formula & case & functional & remark & result \\
\hline
bare (100)-oriented ZrN surface & recoil ejection of N from the surface, T = 0 K, cell area A = 0.84 nm², outward recoil ⊥ surface, outermost N bound to 5 substrate Zr atoms & r2SCAN molecular dynamics & not checked against measurements & estimated outward kinetic energy of the ejected N atom after a recoil of 9.272 eV 0.13 eV; estimated outward kinetic energy of the ejected N atom after a recoil of 12.03 eV 3.25 eV \\
Si0.5Ge0.5(100)-(2×1), with one H on each dimer atom & reaction Si-H* + Hf(NMe2)4 → Si-Hf(NMe2)3* + HNMe2 (ligand exchange on a hydrogen-ended surface), 1.22 nm² cell & r2SCAN+rVV10 & one random arrangement of the alloy & zero-point vibrational contribution to the activation energy out of the adsorbed precursor state -0.04 eV; zero-point correction to E_TS, with the separated reactants as the zero of energy -0.02 eV; zero-point energy correction to the adsorption energy before reaction 0.02 eV; ZPE correction to the reaction energy, separated reactants → separated products 0.11 eV \\
diamond-cubic Ge & substitutional Au, M_tot = 1 μ_B at q = 0, M_tot = 0 μ_B at q = -1 & DD-r2SCAN & the spin is unsure; such values missed their lab check & emission bandwidth at 0 K for electron capture by a center of charge 0 0.06 eV; PL band width W(0 K) for hole capture by the -1 state 0.04 eV \\
bare Ru(0001) & reaction SiMe2(NMe2)2 → SiMe2(NMe2)* + NMe2* (SiMe2(NMe2)2 = bis(dimethylamino)dimethylsilane), 1.01 nm² cell, gas at 10 Pa & transition-state theory on optB88-vdW//r2SCAN+rVV10 & r2SCAN+rVV10 missed its lab check on sticking probabilities; the product can fall back, so it assumes a further step that takes 1 s; with estimated vibrations & log10(net TOF / s⁻¹) at 150 °C, without competing reactions 2.0; log10(net TOF / s⁻¹) at 250 °C, without competing reactions 0.5; log10(net TOF / s⁻¹) at 350 °C, without competing reactions -2.3; log10(net TOF / s⁻¹) at 450 °C, without competing reactions -4.4 \\
bixbyite In2O3 & Mg dopant on an In site, +1 charge state, on the C2 indium site & GGA-PBEsol & - & magnesium–oxygen distance for the 2 closest oxygen neighbors 2.06 Å; harmonic magnesium–oxygen stretch constant for the 2 closest oxygen atoms 3.1 eV/Å²; d(Mg–O) for the 3rd–4th nearest O atoms 2.09 Å; Mg–O bond-stretching force constant k (3rd–4th closest O atoms) 2.8 eV/Å²; interatomic distance r between Mg and its 5th–6th closest O atoms 2.12 Å; radial spring constant between magnesium and the 5th to 6th closest oxygen atoms 1.4 eV/Å² \\
atomic bromine (one atom) on a pristine freestanding monolayer h-BN nanosheet & - & RPBE-D3(0) on r2SCAN+rVV10 geometries & r2SCAN+rVV10 missed the one such barrier measured; bonds of the sheet break open; partly strain, at r2SCAN+rVV10's lattice constant & relative energy ΔE at the permeation TS (vs. free atom) 9.24 eV; energy relative to ½ Br2 (at the transition state for passing through) 10.35 eV \\
Ti_2 cluster adsorbed on the α-cristobalite SiO2(101) surface at a coverage of 4.9 single silanols/nm² & without surface reaction & GGA-PBEsol & the same calculation in r2SCAN+rVV10 missed its lab check; may include a change of the surface itself; an atom lies within the surface; rests on an intact structure that is metastable against reacting with the surface; the flat form isn't level & energy of the heaped or upright form less the flat-lying form 1.64 eV \\
diamond cubic Si & H–vacancy defect pair (H_i–V_Si), lowest-energy configuration for each charge state & r²SCAN & - & lowest principal value of the elastic dipole tensor for q = +1, E_F = E_VBM (positive = expansive) -6.6 eV; middle eigenvalue of the elastic dipole tensor, charge state +1, E_F at the valence band maximum (positive for lattice expansion) -6.6 eV; maximum eigenvalue of the elastic dipole tensor P_ij for q = +1 and E_F = E_VBM (positive = expansive) 7.5 eV \\
bare W(110) & reaction HfCp2Me2 → Hf(C5H5)2Me* + Me* (HfCp2Me2 = bis(cyclopentadienyl)dimethylhafnium), 1.13 nm² cell, gas at 10 Pa & transition-state theory on rev-vdW-DF2//r2SCAN+rVV10 & this method missed its lab check on sticking probabilities; the adsorbed molecule has a nearly broken bond & Arrhenius activation energy of the reaction from the adsorbed state at 250 °C 1.88 eV; log10 of the rate constant from the adsorbed state in s⁻¹ at 250 °C -4.7; log10 of the forward turnover frequency in s⁻¹ at 250 °C, neglecting the reverse reaction -4.7 \\
(La, Al) co-substituted perovskite SrTiO3 (1 La on Sr sites and 1 Al on Ti sites per 4 formula units) & (110) thin film with 0% in-plane biaxial strain, most stable arrangement tested, P1 phase, a ≤ b in pseudocubic notation & DFT-LDA & the same calculation in PBEsol on the r2SCAN+rVV10 structure missed its lab check; for one orientation of the dopants & clamped-ion permittivity ε_∞,a 5.62; clamped-ion permittivity along the b axis 5.75; optical permittivity ε_∞ along c 5.72 \\
Nd-doped monoclinic Hf0.5Zr0.5O2 (P21/c) with Nd on 12.5% of cation sites and charge-compensating vacancies on 3.12% of O sites & zero pressure, one Hf14Zr14Nd4O62 SQS & r²SCAN & not checked against measurements & shortest pseudocubic lattice parameter 5.198 Å; median of the three pseudocubic lattice parameters 5.250 Å; longest pseudocubic lattice constant 5.354 Å \\
a-InZnO (In:Zn = 1:3) & Zn atom (bonded to 4 O; 3.18 Å from the defect) at an O vacancy holding two H (charge +2; as one H on metal and a hydroxyl; the missing O was bonded to 1 In and 3 Zn; nearest metals Zn at 2.0 Å, Zn at 2.3 Å, Zn at 2.4 Å, In at 2.4 Å and Zn at 3.2 Å) & LAK on r2SCAN geometries & such values missed their lab check; a learned potential made the glass & ⁶⁷Zn NQCC (C_Q) 22.3 MHz \\